Simulation summary

crystal	space group	system	theory	calculated bandgap [eV]
Ba3P2SZn(110)	P4/mmm	13.2 Å film	HSE06@PBE	1.09
Ac2BrClO2	P4mm	-	PBE0	6.41